Calculated properties

crystal	space group	system	functional	remark	result
Cu80Al20 in the amorphous state	-	quenched from the liquid, stationary atoms	LDA + Kubo-Greenwood on PBEsol geometries	the same calculation in r2SCAN missed its lab check on glasses; one sample is partly crystalline; a learned potential made the glass	ρ(T → 0) 35.8 μΩ·cm
bare TiN(100) surface	-	reaction MoCl5 → MoCl4* + Cl*, 1.16 nm² supercell, gas pressure 10 Pa	transition-state theory on rev-vdW-DF2//r²SCAN+rVV10	this method missed its lab check on sticking probabilities	Arrhenius activation energy for reaction from the adsorbed state (250 °C) 0.86 eV; log10 of the rate constant from the adsorbed state in s⁻¹ at 250 °C 4.5; log10(k_−1/s⁻¹) for the reverse step at 250 °C 1.7; lg(r_f / s⁻¹) per site, reverse reaction excluded, T = 250 °C 4.0
aqueous [Hf(C2O4)(H2O)6]²⁺	-	square antiprismatic, singlet, ligand bound by 2 carboxyl O; ligand, in any protonation state: oxalate	ωB97M-V/SMD//B3LYP-D4 with no outer waters	-	q_IAO(Hf) 1.84 e; intrinsic atomic orbital charge on the oxalate ligand -1.26 e; IAO charge per coordinated H2O (avg.) 0.24 e; most positive H atomic charge (IAO) 0.452 e
Co at the fcc Cu Σ9 (221)[1-10] symmetric tilt GB	-	solute on the Cu site 0.5 Å away from the interface plane, boundary area of 0.77 nm² per solute atom	DFT-r2SCAN	this method missed its lab check	E_seg relative to a substitutional site in bulk Cu (negative if bound) 0.09 eV
InGaZnO4 (R3m) with Sn on 6.25% of the Ga sites (7.7×10²⁰ cm⁻³)	-	crystal with Ga and Zn in separate layers, periodic array of neutral dopants, at the undoped r2SCAN lattice, no spin-orbit coupling	LAK on r²SCAN geometries	not checked against measurements	Fermi level position with respect to the conduction band edge (E_F − E_c) 0.950 eV
Ru substituted at the Hf position in non-crystalline Hf41Si11N48	-	arithmetic mean over sites	RPBE on r²SCAN geometries	not checked against measurements; a learned potential made the glass; the electronic state varies in some hops; some hops differ from the host atom's; some hops don't start from their lowest state; sites were chosen for an easy hop of the host's atom	vacancy-hop activation energy relative to Hf self-diffusion (migration barrier difference minus binding energy) -0.06 eV
bare W(110) surface	-	reaction WCl5 → WCl4* + Cl* at a full inhibitor layer of acetylacetone (enol) (bound by Hacac → C5H7O2* + ½ H2; 2.7 per nm²), less one molecule per cell,, 1.48 nm² supercell, gas pressure 10 Pa	transition-state theory on rev-vdW-DF2//r²SCAN+rVV10	not checked against measurements; with estimated vibrations	Arrhenius activation energy for reaction from the adsorbed state (400 °C) 0.31 eV; log10 of the rate constant from the adsorbed state in s⁻¹ at 400 °C 10.9; log10(k_−1/s⁻¹) for the reverse step at 400 °C 12.7; lg(r_f / s⁻¹) per site, reverse reaction excluded, T = 400 °C 4.0
CH3CHCH adsorbed at the Ni-terminated (100) face of δ-Ni2Si, with axes b < a < c	-	-	optB88-vdW//rev-vdW-DF2	the same calculation in rev-vdW-DF2 missed its lab check	formation energy with CH4(g) and H2(g) as reference states 2.18 eV
gas-phase dissociation SiMe2(nPr) → SiMe(nPr) + CH3	-	-	B2GP-PLYP-D3(BJ)//ωB97X-D3(BJ)	not checked against measurements	bond dissociation energy at 0 K 2.67 eV
scission of surface-bound CH3CH(C)OH into surface-bound CH3CHC and OH on Co(0001)	-	-	harmonic transition-state theory on rev-vdW-DF2	this method missed its lab check on barriers	log10(k_f/s⁻¹) at 200 °C 6.8; log10(k_f/s⁻¹) at 300 °C 8.0; log10(k_f/s⁻¹) at 400 °C 8.8; lg(k_rev/s⁻¹) at 300 °C, site-normalised, unit coverages 1.3
excess B atom in non-crystalline TiN	-	geometry-optimized from the largest cavities, site average	PBEsol on r²SCAN geometries	the same calculation in r2SCAN missed its lab check; a learned potential made the glass; some hops don't start from their lowest state; single hops understate the barrier to diffusion	activation energy of the lowest-barrier elementary jump 1.00 eV; solution energy at the saddle point of the lowest-barrier hop, relative to bulk B 1.27 eV
gas-phase reaction Ni(tmeda)Cl2 → Ni(CH3N(CH2)CH2CH2N(CH3)CH3)Cl + HCl	-	tmeda: tetramethylethylenediamine	CCSD(T)//PBE0-D3(BJ)	the same calculation in ωB97M-V missed its lab check on main-group barriers; the saddle lies below the separated products; a bond opens before this saddle, over an unknown barrier	ΔH‡(298 K), single step 214.1 kJ/mol
amorphous In2O3	-	In atom (bonded to 5 O; 3.51 Å from the defect) at an O vacancy holding one H (charge +1; as H on metal; the missing O was bonded to 4 In; nearest metals In at 2.0 Å, In at 2.1 Å, In at 2.4 Å, In at 2.4 Å and In at 3.7 Å)	HSE06 on r²SCAN geometries	such values missed their lab check, which had only other elements; a learned potential made the glass	quadrupole coupling constant C_Q of ¹¹⁵In 284 MHz
a-In–Ga–Zn–O with cation ratio In:Ga:Zn = 2:1:2	-	O atom (bonded to 2 In and 1 Ga; to 1 In, 1 Ga and 1 Zn without the defect; 2.48 Å from the defect) at interstitial H (charge -1; as H on metal; nearest metals Zn at 1.6 Å, In at 2.1 Å, Zn at 2.5 Å, Ga at 2.5 Å and Zn at 3.2 Å)	DFT-r2SCAN	such values missed their lab check; a learned potential made the glass; usually not the lowest form at this charge; includes a lasting rearrangement of the glass	C_Q (e²qQ/h) of ¹⁷O -4.08 MHz; quadrupolar asymmetry parameter η_Q 0.73
bare Mo(110) versus AlN(0001), with NH2 on three in four of the top Al atoms and NH3 on the rest	-	initial uptake of MoO2Cl2 after the inhibitor bis(dimethylamino)dimethylsilane (100 Pa; a full layer wherever it stays), precursor pressure of 10 Pa	transition-state theory on optB88-vdW//r²SCAN+rVV10 (no better than guessing on published processes)	r2SCAN+rVV10 missed its lab check on sticking probabilities; first steps on ideal surfaces, not a film's selectivity; the limits are for a further step that takes 1 s or no time; this approach missed its lab check on selectivity; uptake on AlN is rough; uptake on Mo(110) is rough	log10 uptake-rate ratio, Mo(110) over AlN, at 250 °C (lower bound) 3.0; log10 uptake-rate ratio, Mo(110) over AlN, at 400 °C (lower bound) 3.7; log10 uptake-rate ratio, Mo(110) over AlN, at 550 °C (lower bound) 4.0; log10(uptake rate on Mo(110) / uptake rate on AlN) at 250 °C, upper limit 6.0; log10(uptake rate on Mo(110) / uptake rate on AlN) at 400 °C, upper limit 5.9; log10(uptake rate on Mo(110) / uptake rate on AlN) at 550 °C, upper limit 5.9
thermal ALD of CoSi2 on Si-terminated CoSi2(111) using CoCl2(TMEDA) followed by SiH2Cl2	-	doses: 10 Pa for 2 s then 100 Pa for 10 s, with 5 s purges, tmeda: tetramethylethylenediamine	a mean-field microkinetic model on r²SCAN+rVV10//rev-vdW-DF2 (worse than guessing on published processes)	this model missed its lab check; growth from the precursor alone may be false; the precursor already loosens a ligand as it lands; the model has no sink for the precursor's carbon, so any that stays limits growth; some by-products' volatility is assumed; saturation is unsure, as dense layers rebuild the surface; no growth of CoSi2; that may be false, as this functional puts deposition too far uphill	net Co gain per ALD cycle at a substrate temperature of 100 °C 0.00 atoms/nm²; net Si gain per ALD cycle at a substrate temperature of 100 °C 0.00 atoms/nm²; net Co gain per ALD cycle at a substrate temperature of 200 °C 0.00 atoms/nm²; net Si gain per ALD cycle at a substrate temperature of 200 °C 0.00 atoms/nm²; net Co gain per ALD cycle at a substrate temperature of 300 °C 0.022 atoms/nm²; net Si gain per ALD cycle at a substrate temperature of 300 °C 0.023 atoms/nm²
the gas-phase dissociative electron attachment e⁻ + Zr(OMe)4 → Zr(OMe)3 + OCH3⁻	-	-	ωB97M-V//ωB97X-D3(BJ)	not checked against measurements	thermochemical reaction threshold ΔE(0 K) 3.35 eV
clean Si(001)-2×1, with its top two layers of Ge	-	reaction Si2H6(g) → Si2H5* + H* (dissociative adsorption) at the two atoms of one dimer (bare Ge and bare Ge), 2.36 nm² cell	r²SCAN+rVV10	this method missed its lab check on barriers	activation barrier relative to the adsorbed state 0.54 eV; TS energy vs. separated reactants -0.01 eV; backward reaction barrier 1.76 eV; energetic span of the reaction path (largest rise from any state to a later one) 0.54 eV
gas-phase ion-pair formation e⁻ + ZrCpCl3 → ZrCpCl2⁺ + Cl⁻ + e⁻	-	-	ωB97M-V//ωB97X-D3(BJ)	not checked against measurements	thermochemical reaction threshold ΔE(0 K) 8.02 eV
a-SiO2 with an OH site density of 4.1 sites/nm²	-	reaction [C2F3O2]* + HfCl4 → Cl* + [C2F3O2]HfCl3 at a full inhibitor layer of CF3COOH (bound by CF3COOH + OH* → C2O2F3* + H2O; 3.4 per nm²), 1.45 nm² supercell, gas pressure 10 Pa	transition-state theory on ωB97M-V//r²SCAN+rVV10	not checked against measurements; an unconfirmed saddle; one patch of a glass that a learned potential made; the slab has a lower form; with estimated vibrations	log10 of the net turnover frequency in s⁻¹ at 150 °C, neglecting competing reactions -7.6; log10 of the net turnover frequency in s⁻¹ at 250 °C, neglecting competing reactions -6.3; log10 of the net turnover frequency in s⁻¹ at 350 °C, neglecting competing reactions -5.4
amorphous ZrO2/amorphous Al2O3 heterostructure	-	interstitial H (charge +1; 1.6 Å into the amorphous Al2O3 from the interface; nearest its centre are H at 0.0 Å, O at 1.0 Å and O at 1.8 Å) in a stack	PBEsol on HSE06 geometries	atoms' shifts narrowly missed their lab check; one small model of the interface	defect-induced initial-state O 1s core-level shift for one atom 2.7 Å from the defect center 0.46 eV; defect-induced initial-state Al 2p core-level shift for one atom 2.8 Å from the defect center 0.21 eV; defect-induced initial-state O 1s core-level shift for one atom 2.8 Å from the defect center 0.38 eV; defect-induced initial-state Zr 3d core-level shift for one atom 3.1 Å from the defect center 0.22 eV; defect-induced initial-state O 1s core-level shift for one atom 3.2 Å from the defect center 0.21 eV; defect-induced initial-state O 1s core-level shift for one atom 3.3 Å from the defect center 0.16 eV
amorphous SiOCN with 11% H (modelled as Si40O40N18C10H14)	-	reaction Si-C + HF → Si-F + H-C of one molecule with one Si-C bond, at one 1.86 Å bond picked as typical, with the attacked Si bonded to 2 O, 1 N and 1 C, and the leaving C to 2 H and 2 Si at angles of 109°, 110° and 112° to the bond	rev-vdW-DF2 on r²SCAN+rVV10 geometries	barely checked against measurements; the glass is a bond-switching model; probably about 0.2 eV too low, to judge by coupled cluster on molecules	energy of the transition state with respect to the separated reactants (free molecule and glass) 1.37 eV; E_a (from the molecule's lowest state next to the bond) 1.46 eV
aqueous half-reaction [CrO3Cl2]²⁻ + H2O + 3 H⁺ + 3 e⁻ ⇌ [CrCl2(OH)3(H2O)]²⁻	-	-	PBE0-D3(BJ)/SMD//B3LYP-D4 with no outer waters	the same calculation in ωB97M-V/SMD missed its lab check; the method's mean absolute error on like measurements is 0.38 V	standard potential E° vs. SHE 1.23 V
amorphous InGaZnO4	-	O atom (bonded to 1 In and 2 Ga; 2.57 Å from the defect) at interstitial H (charge -1; as H on metal; nearest metals Zn at 1.7 Å, Ga at 1.9 Å, In at 3.0 Å, In at 3.3 Å and Zn at 3.4 Å)	DFT-r2SCAN	such values missed their lab check; a learned potential made the glass; usually not the lowest form at this charge	C_Q (e²qQ/h) of ¹⁷O 5.75 MHz; quadrupolar asymmetry parameter η_Q 0.49
the transition state of the gas-phase oxidative addition MoCp(CO)(NO) + CH3CH2I → Mo(C2H5)CpI(CO)(NO)	-	singlet path	ωB97X-D3(BJ)	-	magnitude of the imaginary wavenumber 476 1/cm; Hirshfeld charge of the first reactant fragment -0.08 e
antipolar orthorhombic (Pbca) Hf0.5Zr0.5O2 with Zn on 3.12% of the cation sites and compensating vacancies on 1.56% of the O sites	-	stress-free, one quasi-random Zr16Hf15ZnO63 cell	HSE06 on r²SCAN+rVV10 geometries	not checked against measurements	ΔE relative to the polar Pca2_1 phase -5.9 meV per formula unit
O-deficient, Er-doped monoclinic HfO2 (P21/c), 6.25% of cation sites holding Er and 1.56% of O sites empty for charge neutrality	-	epitaxially strained to the (001) plane of the polar phase at 0% biaxial strain, in its own lowest-energy orientation, single Hf30Er2O63 SQS	DFT-r2SCAN	not checked against measurements	shortest lattice parameter of the pseudocubic cell 5.044 Å; intermediate pseudocubic lattice constant 5.260 Å; maximum pseudocubic lattice parameter 5.304 Å
dissociation of adsorbed O2 into 2 O adatoms on Ru(0001) at an acetylacetonate coverage of 2.5 nm⁻²	-	1.59 nm² cell, acac: acetylacetonate	harmonic transition-state theory on rev-vdW-DF2	this method missed its lab check on clean surfaces' barriers; an adsorbed state may be short-lived; the barrier may be far too high, as the top wasn't joined to the reactant; no saddle, as the path falls straight to the products	log10(k_f/s⁻¹) at 200 °C 8.8; log10(k_f/s⁻¹) at 300 °C 9.5; log10(k_f/s⁻¹) at 400 °C 10.0
reaction CHCHCH* → C2H2* + CH* on Si-terminated MnP-type RhSi(011) (axes b < a < c)	-	-	optB88-vdW//rev-vdW-DF2	not checked against measurements	energy of reaction with all species adsorbed separately 1.29 eV
Rh	Fm-3m	free-standing 0.67 nm thick (110) film, 5 atomic layers, with 9.8 Cl atoms/nm² adsorbed in an ordered layer on the top face, 300 K, current along [1-10], by projection on atomic spheres	DFT-r2SCAN	magnetic here, unlike the bulk, perhaps spuriously; functionals differ widely on its moments; the adsorbed atoms are so close that they probably repel and overlap	ballistic conductance fraction on the Cl adatoms 5.1 %; proportion of the total ballistic conductance G_bal in atomic plane 1, counting from the top 17.9 %; proportion of the total ballistic conductance G_bal in atomic plane 2, counting from the top 20.8 %; proportion of the total ballistic conductance G_bal in atomic plane 3, counting from the top 19.3 %; proportion of the total ballistic conductance G_bal in atomic plane 4, counting from the top 18.0 %; proportion of the total ballistic conductance G_bal in atomic plane 5, counting from the top 19.1 %
an extra Sc atom in amorphous SiO2	-	charge +2, Fermi level at mid-gap, mean over cells' lowest sites	DD-PBE0 on r²SCAN geometries	not checked against measurements; a learned potential made the glass	formation energy with μ_Sc set to the energy of an isolated Sc atom -4.71 eV
a free-standing (112) film of 6 cation layers cut from anatase (I41/amd) TiO2	-	with 3 HF taken up on each face per 29 Å² cell	r²SCAN+rVV10	not checked against measurements	average bond length d of surface F atoms with 1 cation neighbor 1.80 Å; mean QTAIM charge of surface fluorine bonded to 1 cation -0.65 e; mean d(M–F_2c) at the surface 2.00 Å; average Bader charge on surface F atoms bonded to 2 cations -0.71 e; mean d(M–O_3c) at the surface 1.96 Å; average Bader charge on surface O atoms bonded to 3 cations -1.17 e